Simulation summary

At the PBEsol level, SnTiSi2O8 (I-4m2) shows a static εr of 16.4.

At the PBEsol level, Li5O5Sb (C2/m, No. 12) shows a static εr of 11.4.